DFT results

Calculations on GaBP$_2$ (space group R3m) with DFT-r2SCAN yield a mass per unit volume of 3.744 g/cm3, an average nearest-neighbor distance of 2.090 Å, a unit-cell parameter a of 3.529 Å, a lattice constant c of 35.16 Å and a mean distance between the P site and its first-shell neighbors of 2.162 Å.
With M06-SX, we obtain for B8 MgTe (+3% biaxial strain in the (0001) plane) an electron band mass of 0.27 m_e.
With DFT-HSE06, we obtain for Ni$_2$CuPb (space group Fm$\bar{3}$m) a bulk modulus K of 142 GPa.
With PBEsol+DMFT, we obtain for LaFe$_4$Al$_8$ (space group I4/mmm) (-2.25% biaxial strain in the (001) plane) a largest long-lived d-shell local moment in the paramagnetic state of 0.970 μB, a largest instantaneous d-shell moment m$_{inst}$ of 1.910 μB and a quasiparticle mass renormalisation of 2.455.
Calculations on CdSnO$_3$ (space group R$\bar{3}$) (at 10 GPa) with GW (G₀W₀@r2SCAN) yield a calculated minimum direct band gap of 3.301 eV. As measured, CdSnO3 (ilmenite, R-3) at ambient pressure has a band gap of 3.07 eV.
With DFT-r2SCAN, we obtain for Ga5PAs4 (space group Imm2) (+3% biaxial strain in the (001) plane) a maximum distance from P to its first-shell neighbors of 2.425 Å and a strain perpendicular to the (001) plane of -2.627 %.
With r2SCAN+D3(BJ), we obtain for TaWV$_2$S$_8$ (space group Pmm2) (spins alternating (010) planes) a net magnetization of 0.11 Bohr magnetons per atom.
Calculations on TaTiW$_2$ (space group Fm$\bar{3}$m) with TPSS yield a calculated energy band gap of 0.00 eV.
With DFT-r2SCAN, we obtain for SnGe$_2$SeTe$_2$ (space group P$\bar{3}$m1) (+3% biaxial strain in the (11-20) plane, other dimensions held) (remark: doubtful: the gap is so narrow that the bands may be crossed or inverted) a calculated energy band gap of 0.06 eV.
With DFT-r2SCAN, we obtain for NaCu$_2$VS$_4$ (space group P$\bar{4}$2m) (remark: doubtful) a hole effective mass m$_h$* harmonically averaged over directions of 0.828 m_e.
With DFT-r2SCAN, we obtain for LaAuGa$_2$Al$_4$ (space group P4/mmm) (remark: without LO-TO splitting) a highest optical phonon frequency at Γ of 347 cm-1.
Calculations on C14H18Au2Cl4N2 (space group C2/m) (+0.75% biaxial strain in the (001) plane) with PET-OMat-S+D3(BJ) (machine-learned potential) yield an E(ε) − E(0) of 0.149 meV atom⁻¹ and a half-trace of the in-plane stress tensor (compression negative) of 0.259 GPa.
With BLYP, we obtain for Fe$_5$Pt$_3$ (space group I4/mmm) (remark: doubtful: it includes the strain energy of another functional's geometry) a heat of formation of -0.13 eV atom⁻¹.
Calculations on Ba2VO4 (space group I4/mmm) with DFT-PBEsol yield a transverse wave speed c$_T$ in a polycrystalline solid of 2.953 km/s and a Debye characteristic temperature from elastic data of 403.3 K.
With DFT-PBEsol, we obtain for GdHgGa (space group P6$_3$/mmc) (-1% uniaxial strain along [1-100]) an atomic volume of 21.8 A^3/atom.
With DFT-PBEsol, we obtain for CoNi$_2$Cu$_3$Al$_6$ (space group Pm) (+3% biaxial strain in the (001) plane) a unit-cell parameter a of 6.693 Å, a b-axis lattice constant of 2.978 Å, a lattice constant c of 8.107 Å, a mass per unit volume of 5.828 g/cm3, an average nearest-neighbor distance of 2.503 Å and a smallest first-neighbour distance of nickel of 2.475 Å.
With DFT-r2SCAN, we obtain for C4H12Cl2CoN20 (space group P4nc) (at 8 GPa) (remark: doubtful) a hole effective mass m$_h$* harmonically averaged over directions of 1.144 m_e.
Calculations on W$_3$S$_2$Se$_2$Te$_2$ (space group P3m1) (-3% biaxial strain in the (0001) plane, other dimensions held) with r2SCAN+D3(BJ) yield an average nearest-neighbor distance of 2.538 Å, a smallest first-neighbour distance of tungsten of 2.416 Å and a maximum distance from W to its first-shell neighbors of 2.681 Å.
Calculations on Sc$_5$Al$_3$ (space group P4/mmm) with MACE-MPA-0 (machine-learned potential) (remark: without LO-TO splitting) yield a highest optical phonon frequency at Γ of 267 cm-1.
Calculations on Pt$_3$Ni$_4$Cu (space group I4/mmm) (at 15 GPa) with CHGNet 0.3.0 (machine-learned potential) yield an atomic volume of 12.1 A^3/atom.
With DFT-PBEsol, we obtain for Ta$_4$V$_3$W (space group P4/mmm) a DOS within ~0.2 eV of E$_F$ of 1.432 states/eV per atom.
With DFT-PBEsol, we obtain for Pb$_2$B$_2$SiO$_7$ (space group P$\bar{4}$2$_1$m) an atomic volume of 11.5 A^3/atom.
Calculations on CuCrO$_4$ (space group Cmcm) (-0.8% uniaxial strain along [100]) with DFT-r2SCAN (remark: doubtful: this method may have relaxed the cell to another structure than the given one) yield a DOS within ~0.4 eV of E$_F$ of 0.296 states/eV per atom.
Calculations on cubic perovskite SrSiO$_3$ (-1.5% biaxial strain in the (001) plane) with DFT-HSE06 yield an electron band mass of 0.34 m_e.